Simulation summary

1. amorphous InGaZnO4 generated with a cooling rate of 270 K/ps, O atom (neighbours Ga at 1.88 Å (which has 4 O), Zn at 1.98 Å (4 O), In at 2.11 Å (5 O)), melt-quench model no. 7, without defects, 1 eV smearing, energy calibration from the experimental ZnO peak position: r2SCAN with half a core hole (remark: such values missed their lab check; a learned potential made the glass) oxygen K-edge photoabsorption onset (defined by σ reaching 0.25 Mb) 531.56 eV, normalized first moment of the O K-edge XAS spectrum over 528–548 eV 538.70 eV, O K-edge NEXAFS peak position (1st of 3) 533.0 eV, O K-edge XAS peak position (peak 2 of 3) 536.3 eV, O K-edge absorption peak energy (3rd of 3 peaks) 538.2 eV
2. amorphous indium gallium zinc oxide with an atomic ratio of In:Ga:Zn = 3:1:1, O atom (of a hydroxyl; neighbours In at 2.21 Å (which has 6 O), In at 2.23 Å (6 O), In at 2.29 Å (6 O); H at 0.972 Å; 0.97 Å from the defect) at interstitial H (charge +1; as a hydroxyl; nearest metals In at 2.6 Å, In at 2.6 Å, In at 2.6 Å, Ga at 2.7 Å and In at 2.8 Å), broadening of 1 eV, energy axis shifted so the ZnO peak matches experiment: LAK with a full core hole on r2SCAN geometries (remark: such values missed their lab check; a learned potential made the glass; includes a lasting rearrangement of the glass) oxygen K-edge photoabsorption onset (defined by σ reaching 0.25 Mb) 533.66 eV, normalized first moment of the O K-edge XAS spectrum over 528–548 eV 539.04 eV, O K-edge NEXAFS peak position (1st of 2) 535.9 eV, O K-edge XAS peak position (peak 2 of 2) 540.7 eV
3. a-In-Zn-O (cation ratio In:Zn = 1:1), O atom (neighbours Zn at 1.89 Å (which has 3 O), Zn at 1.99 Å (4 O), Zn at 2.10 Å (6 O), In at 2.19 Å (6 O); 2.65 Å from the defect) at an O vacancy (charge 0; the missing O was bonded to 1 In and 3 Zn; nearest metals In at 1.9 Å, Zn at 2.0 Å, Zn at 2.3 Å, Zn at 2.4 Å and In at 2.9 Å), broadening of 1 eV, energy axis shifted so the ZnO peak matches experiment: LAK with a full core hole on r2SCAN geometries (remark: such values missed their lab check; a learned potential made the glass; it may ionize in a larger cell) oxygen K-edge photoabsorption onset (defined by σ reaching 0.25 Mb) 531.68 eV, normalized first moment of the O K-edge XAS spectrum over 528–548 eV 538.65 eV, O K-edge NEXAFS peak position (1st of 2) 535.2 eV, O K-edge XAS peak position (peak 2 of 2) 538.3 eV
4. a-In-Ga-O (cation ratio In:Ga = 1:5), O atom (neighbours Ga at 1.87 Å (which has 5 O), Ga at 1.94 Å (5 O), In at 2.08 Å (5 O)), melt-quench model no. 6, without defects, 1 eV smearing, energy calibration from the experimental ZnO peak position: LAK with a full core hole on r2SCAN geometries (remark: such values missed their lab check; a learned potential made the glass) oxygen K-edge photoabsorption onset (defined by σ reaching 0.25 Mb) 531.82 eV, normalized first moment of the O K-edge XAS spectrum over 528–548 eV 538.95 eV, O K-edge NEXAFS peak position (1st of 4) 533.7 eV, O K-edge XAS peak position (peak 2 of 4) 536.9 eV, O K-edge absorption peak energy (3rd of 4 peaks) 539.1 eV, 4th peak energy in O K-XANES (of 4 peaks) 541.2 eV
5. amorphous indium gallium zinc oxide with an atomic ratio of In:Ga:Zn = 3:2:1, O atom (neighbours Ga at 1.87 Å (which has 5 O), In at 2.11 Å (6 O), In at 2.12 Å (6 O)), melt-quench model no. 7, without defects, 1 eV smearing, energy calibration from the experimental ZnO peak position: r2SCAN with half a core hole (remark: such values missed their lab check; a learned potential made the glass) oxygen K-edge photoabsorption onset (defined by σ reaching 0.25 Mb) 532.02 eV, normalized first moment of the O K-edge XAS spectrum over 528–548 eV 538.77 eV, O K-edge NEXAFS peak position (1st of 2) 534.4 eV, O K-edge XAS peak position (peak 2 of 2) 538.4 eV
6. a-In-Zn-O (cation ratio In:Zn = 1:3), O atom (neighbours Zn at 1.94 Å (which has 4 O), Zn at 1.95 Å (5 O), Zn at 1.96 Å (4 O), Zn at 2.04 Å (4 O)), melt-quench model no. 7, without defects, 1 eV smearing, energy calibration from the experimental ZnO peak position: r2SCAN with a full core hole (remark: such values missed their lab check; a learned potential made the glass) oxygen K-edge photoabsorption onset (defined by σ reaching 0.25 Mb) 532.06 eV, normalized first moment of the O K-edge XAS spectrum over 528–548 eV 538.88 eV, O K-edge NEXAFS peak position (1st of 4) 534.4 eV, O K-edge XAS peak position (peak 2 of 4) 538.3 eV, O K-edge absorption peak energy (3rd of 4 peaks) 541.3 eV, 4th peak energy in O K-XANES (of 4 peaks) 543.9 eV
7. amorphous indium gallium zinc oxide with an atomic ratio of In:Ga:Zn = 2:3:1, O atom (neighbours Ga at 1.94 Å (which has 6 O), Ga at 1.97 Å (5 O), In at 2.06 Å (5 O); 2.81 Å from the defect) at an O vacancy (charge 0; the missing O was bonded to 2 In and 1 Ga; nearest metals In at 2.2 Å, In at 2.3 Å, Ga at 2.9 Å, In at 3.0 Å and Zn at 3.4 Å), broadening of 1 eV, energy axis shifted so the ZnO peak matches experiment: r2SCAN with a full core hole (remark: such values missed their lab check; a learned potential made the glass; it may ionize in a larger cell) oxygen K-edge photoabsorption onset (defined by σ reaching 0.25 Mb) 530.68 eV, normalized first moment of the O K-edge XAS spectrum over 528–548 eV 538.79 eV, O K-edge NEXAFS peak position (1st of 3) 531.3 eV, O K-edge XAS peak position (peak 2 of 3) 534.8 eV, O K-edge absorption peak energy (3rd of 3 peaks) 540.5 eV
8. amorphous Ga-Zn oxide (Ga:Zn = 2:1), O atom (neighbours Ga at 1.81 Å (which has 4 O), Ga at 1.84 Å (4 O), Zn at 2.04 Å (4 O)), defect-free, quenched sample 1, 1 eV broadening, energy scale calibrated to ZnO's measured peak: LAK with a full core hole on r2SCAN geometries (remark: such values missed their lab check; a learned potential made the glass) oxygen K-edge photoabsorption onset (defined by σ reaching 0.25 Mb) 532.69 eV, normalized first moment of the O K-edge XAS spectrum over 528–548 eV 538.67 eV, O K-edge NEXAFS peak position (1st of 3) 535.0 eV, O K-edge XAS peak position (peak 2 of 3) 539.0 eV, O K-edge absorption peak energy (3rd of 3 peaks) 543.8 eV
9. a-In-Ga-O (cation ratio In:Ga = 1:2), O atom (of a hydroxyl; neighbours Ga at 1.87 Å (which has 5 O), In at 2.18 Å (6 O); H at 0.984 Å; 0.98 Å from the defect) at interstitial H (charge +1; as a hydroxyl; nearest metals Ga at 2.5 Å, Ga at 2.6 Å, In at 2.7 Å, Ga at 2.7 Å and In at 2.9 Å), broadening of 1 eV, energy axis shifted so the ZnO peak matches experiment: LAK with a full core hole on r2SCAN geometries (remark: such values missed their lab check; a learned potential made the glass; includes a lasting rearrangement of the glass) oxygen K-edge photoabsorption onset (defined by σ reaching 0.25 Mb) 533.49 eV, normalized first moment of the O K-edge XAS spectrum over 528–548 eV 539.94 eV, O K-edge NEXAFS peak position (1st of 4) 534.6 eV, O K-edge XAS peak position (peak 2 of 4) 536.6 eV, O K-edge absorption peak energy (3rd of 4 peaks) 539.6 eV, 4th peak energy in O K-XANES (of 4 peaks) 543.8 eV
10. amorphous Ga-Zn oxide (Ga:Zn = 1:1), O atom (neighbours Ga at 1.84 Å (which has 4 O), Zn at 1.93 Å (4 O), Zn at 2.12 Å (4 O), Zn at 2.20 Å (4 O)), defect-free, quenched sample 8, 1 eV broadening, energy scale calibrated to ZnO's measured peak: r2SCAN with half a core hole (remark: such values missed their lab check; a learned potential made the glass) oxygen K-edge photoabsorption onset (defined by σ reaching 0.25 Mb) 532.52 eV, normalized first moment of the O K-edge XAS spectrum over 528–548 eV 538.88 eV, O K-edge NEXAFS peak position (1st of 4) 535.3 eV, O K-edge XAS peak position (peak 2 of 4) 537.0 eV, O K-edge absorption peak energy (3rd of 4 peaks) 541.7 eV, 4th peak energy in O K-XANES (of 4 peaks) 545.6 eV
11. amorphous indium gallium zinc oxide with an atomic ratio of In:Ga:Zn = 1:4:1, O atom (neighbours Ga at 1.90 Å (which has 4 O), Zn at 1.99 Å (5 O), Ga at 2.00 Å (3 O); 2.53 Å from the defect) at an O vacancy (charge 0; the missing O was bonded to 3 Ga; nearest metals Ga at 2.2 Å, Ga at 2.3 Å, Ga at 2.3 Å, Zn at 2.8 Å and Ga at 3.1 Å), broadening of 1 eV, energy axis shifted so the ZnO peak matches experiment: r2SCAN with half a core hole (remark: such values missed their lab check; a learned potential made the glass; includes a lasting rearrangement of the glass) oxygen K-edge photoabsorption onset (defined by σ reaching 0.25 Mb) 531.63 eV, normalized first moment of the O K-edge XAS spectrum over 528–548 eV 538.60 eV, O K-edge NEXAFS peak position (1st of 2) 533.6 eV, O K-edge XAS peak position (peak 2 of 2) 538.8 eV
12. amorphous In-Ga-Zn oxide (In:Ga:Zn = 1:1:2), O atom (neighbours Zn at 1.91 Å (which has 4 O), Zn at 2.02 Å (4 O), Zn at 2.03 Å (4 O), In at 2.19 Å (5 O)), defect-free, quenched sample 8, 1 eV broadening, energy scale calibrated to ZnO's measured peak: r2SCAN with a full core hole (remark: such values missed their lab check; a learned potential made the glass) oxygen K-edge photoabsorption onset (defined by σ reaching 0.25 Mb) 532.28 eV, normalized first moment of the O K-edge XAS spectrum over 528–548 eV 538.35 eV, O K-edge NEXAFS peak position (1st of 3) 533.8 eV, O K-edge XAS peak position (peak 2 of 3) 535.8 eV, O K-edge absorption peak energy (3rd of 3 peaks) 538.3 eV
13. a-Ga-Zn-O (cation ratio Ga:Zn = 1:2), O atom (neighbours Zn at 1.94 Å (which has 4 O), Zn at 1.95 Å (4 O), Zn at 1.96 Å (4 O), Zn at 2.10 Å (5 O)), melt-quench model no. 3, without defects, 1 eV smearing, energy calibration from the experimental ZnO peak position: LAK with a full core hole on r2SCAN geometries (remark: such values missed their lab check; a learned potential made the glass) oxygen K-edge photoabsorption onset (defined by σ reaching 0.25 Mb) 531.96 eV, normalized first moment of the O K-edge XAS spectrum over 528–548 eV 538.50 eV, O K-edge NEXAFS peak position (1st of 2) 536.8 eV, O K-edge XAS peak position (peak 2 of 2) 545.9 eV
14. amorphous In-Zn oxide (In:Zn = 5:1), random O atom, defect-free: LAK with a full core hole on r2SCAN geometries (remark: such values missed their lab check; a learned potential made the glass) site-averaged oxygen K-edge X-ray absorption onset for the 16 atoms bound to 3 indium and 1 zinc (taken at 0.25 Mb after 1 eV broadening and calibration to the experimental peak of ZnO) 531.58 eV, O K-edge XAS onset energy averaged over the 18 sites coordinated by 4 In (at a cross section of 0.25 Mb, broadened by 1 eV, aligned to the experimental ZnO peak) 531.55 eV, E_centroid (O K-edge XAS, 528–548 eV, 1 eV broadening, calibrated to expt. ZnO peak, avg. of 56 sites) 538.25 eV, centre of gravity of the oxygen K-edge X-ray absorption from 528 to 548 eV, with 1 eV broadening and the energy scale set by the measured ZnO peak, smallest of 56 site values 537.76 eV, O K-edge absorption centroid (528–548 eV, 1 eV broadening, calibrated to the measured ZnO peak, maximum over 56 sites) 538.81 eV, site-to-site variation (1σ) in the O K-edge XAS centroid energy across 56 sites 0.25 eV
15. a-Ga-Zn-O (cation ratio Ga:Zn = 5:1), O atom (neighbours Ga at 1.84 Å (which has 4 O), Ga at 1.98 Å (5 O), Ga at 2.00 Å (5 O)), melt-quench model no. 5, without defects, 1 eV smearing, energy calibration from the experimental ZnO peak position: LAK with a full core hole on r2SCAN geometries (remark: such values missed their lab check; a learned potential made the glass) oxygen K-edge photoabsorption onset (defined by σ reaching 0.25 Mb) 532.45 eV, normalized first moment of the O K-edge XAS spectrum over 528–548 eV 538.68 eV, O K-edge NEXAFS peak position (1st of 2) 534.0 eV, O K-edge XAS peak position (peak 2 of 2) 542.2 eV
16. amorphous indium gallium zinc oxide with an atomic ratio of In:Ga:Zn = 2:1:2, O atom (of a hydroxyl; neighbours Zn at 2.03 Å (which has 5 O), Zn at 2.20 Å (4 O), In at 2.28 Å (5 O); H at 0.968 Å; 0.97 Å from the defect) at interstitial H (charge +1; as a hydroxyl; nearest metals Zn at 2.5 Å, Zn at 2.6 Å, In at 2.8 Å, In at 2.8 Å and In at 3.2 Å), broadening of 1 eV, energy axis shifted so the ZnO peak matches experiment: r2SCAN with a full core hole (remark: such values missed their lab check; a learned potential made the glass; includes a lasting rearrangement of the glass) oxygen K-edge photoabsorption onset (defined by σ reaching 0.25 Mb) 533.14 eV, normalized first moment of the O K-edge XAS spectrum over 528–548 eV 539.29 eV, O K-edge NEXAFS peak position (1st of 3) 535.7 eV, O K-edge XAS peak position (peak 2 of 3) 538.3 eV, O K-edge absorption peak energy (3rd of 3 peaks) 545.0 eV
17. amorphous indium gallium zinc oxide with an atomic ratio of In:Ga:Zn = 5:1:3, O atom (neighbours Zn at 2.02 Å (which has 4 O), In at 2.04 Å (4 O), Zn at 2.13 Å (4 O), In at 2.23 Å (6 O); 2.51 Å from the defect) at an O vacancy (charge +2; the missing O was bonded to 2 In and 2 Zn; nearest metals In at 2.1 Å, Zn at 2.2 Å, In at 2.6 Å, Zn at 2.8 Å and In at 3.4 Å), broadening of 1 eV, energy axis shifted so the ZnO peak matches experiment: LAK with a full core hole on r2SCAN geometries (remark: such values missed their lab check; a learned potential made the glass) oxygen K-edge photoabsorption onset (defined by σ reaching 0.25 Mb) 531.03 eV, normalized first moment of the O K-edge XAS spectrum over 528–548 eV 538.03 eV, O K-edge NEXAFS peak position (1st of 4) 533.0 eV, O K-edge XAS peak position (peak 2 of 4) 535.6 eV, O K-edge absorption peak energy (3rd of 4 peaks) 538.6 eV, 4th peak energy in O K-XANES (of 4 peaks) 540.8 eV
18. a-In-Ga-O (cation ratio In:Ga = 3:1), O atom (neighbours In at 2.07 Å (which has 4 O), Ga at 2.11 Å (6 O), In at 2.17 Å (6 O), In at 2.21 Å (5 O)), melt-quench model no. 7, without defects, 1 eV smearing, energy calibration from the experimental ZnO peak position: r2SCAN with a full core hole (remark: such values missed their lab check; a learned potential made the glass) oxygen K-edge photoabsorption onset (defined by σ reaching 0.25 Mb) 531.82 eV, normalized first moment of the O K-edge XAS spectrum over 528–548 eV 538.33 eV, O K-edge NEXAFS peak position (1st of 4) 533.7 eV, O K-edge XAS peak position (peak 2 of 4) 535.9 eV, O K-edge absorption peak energy (3rd of 4 peaks) 538.9 eV, 4th peak energy in O K-XANES (of 4 peaks) 543.6 eV
19. amorphous Ga2O3, O atom (neighbours Ga at 1.86 Å (which has 4 O), Ga at 1.88 Å (5 O), Ga at 1.95 Å (5 O)), melt-quench model no. 6, without defects, 1 eV smearing, energy calibration from the experimental ZnO peak position: LAK with a full core hole on r2SCAN geometries (remark: such values missed their lab check; a learned potential made the glass) oxygen K-edge photoabsorption onset (defined by σ reaching 0.25 Mb) 532.90 eV, normalized first moment of the O K-edge XAS spectrum over 528–548 eV 538.74 eV, O K-edge NEXAFS peak position (1st of 3) 534.8 eV, O K-edge XAS peak position (peak 2 of 3) 537.0 eV, O K-edge absorption peak energy (3rd of 3 peaks) 542.4 eV
20. amorphous indium gallium zinc oxide with an atomic ratio of In:Ga:Zn = 4:1:1, O atom (neighbours In at 2.16 Å (which has 6 O), In at 2.16 Å (6 O), In at 2.23 Å (6 O), In at 2.24 Å (6 O)), melt-quench model no. 7, without defects, 1 eV smearing, energy calibration from the experimental ZnO peak position: LAK with a full core hole on r2SCAN geometries (remark: such values missed their lab check; a learned potential made the glass) oxygen K-edge photoabsorption onset (defined by σ reaching 0.25 Mb) 531.76 eV, normalized first moment of the O K-edge XAS spectrum over 528–548 eV 538.06 eV, O K-edge NEXAFS peak position (1st of 2) 533.2 eV, O K-edge XAS peak position (peak 2 of 2) 538.0 eV
21. amorphous In2O3, O atom (neighbours In at 2.15 Å (which has 6 O), In at 2.20 Å (5 O), In at 2.25 Å (6 O), In at 2.28 Å (6 O)), melt-quench model no. 6, without defects, 1 eV smearing, energy calibration from the experimental ZnO peak position: LAK with a full core hole on r2SCAN geometries (remark: such values missed their lab check; a learned potential made the glass) oxygen K-edge photoabsorption onset (defined by σ reaching 0.25 Mb) 531.47 eV, normalized first moment of the O K-edge XAS spectrum over 528–548 eV 538.16 eV, O K-edge NEXAFS peak position (1st of 4) 532.9 eV, O K-edge XAS peak position (peak 2 of 4) 536.6 eV, O K-edge absorption peak energy (3rd of 4 peaks) 540.3 eV, 4th peak energy in O K-XANES (of 4 peaks) 543.8 eV
22. amorphous indium gallium zinc oxide with an atomic ratio of In:Ga:Zn = 3:1:2, O atom (neighbours Zn at 1.99 Å (which has 4 O), In at 2.14 Å (6 O), In at 2.23 Å (6 O), In at 2.25 Å (5 O)), melt-quench model no. 5, without defects, 1 eV smearing, energy calibration from the experimental ZnO peak position: r2SCAN with a full core hole (remark: such values missed their lab check; a learned potential made the glass) oxygen K-edge photoabsorption onset (defined by σ reaching 0.25 Mb) 531.58 eV, normalized first moment of the O K-edge XAS spectrum over 528–548 eV 538.47 eV, O K-edge NEXAFS peak position (1st of 3) 533.2 eV, O K-edge XAS peak position (peak 2 of 3) 537.9 eV, O K-edge absorption peak energy (3rd of 3 peaks) 546.6 eV
23. amorphous In-Ga-Zn oxide (In:Ga:Zn = 1:3:6), O atom (neighbours Ga at 1.83 Å (which has 4 O), Ga at 1.84 Å (4 O), Zn at 1.99 Å (4 O)), defect-free, quenched sample 7, 1 eV broadening, energy scale calibrated to ZnO's measured peak: r2SCAN with a full core hole (remark: such values missed their lab check; a learned potential made the glass) oxygen K-edge photoabsorption onset (defined by σ reaching 0.25 Mb) 532.59 eV, normalized first moment of the O K-edge XAS spectrum over 528–548 eV 538.89 eV, O K-edge NEXAFS peak position (1st of 2) 535.1 eV, O K-edge XAS peak position (peak 2 of 2) 538.4 eV
24. a-In-Ga-O (cation ratio In:Ga = 2:1), O atom (neighbours Ga at 1.91 Å (which has 4 O), In at 2.11 Å (5 O), In at 2.17 Å (6 O), Ga at 2.19 Å (5 O)), melt-quench model no. 1, without defects, 1 eV smearing, energy calibration from the experimental ZnO peak position: r2SCAN with a full core hole (remark: such values missed their lab check; a learned potential made the glass) oxygen K-edge photoabsorption onset (defined by σ reaching 0.25 Mb) 532.04 eV, normalized first moment of the O K-edge XAS spectrum over 528–548 eV 538.74 eV, O K-edge NEXAFS peak position (1st of 3) 533.7 eV, O K-edge XAS peak position (peak 2 of 3) 539.0 eV, O K-edge absorption peak energy (3rd of 3 peaks) 545.0 eV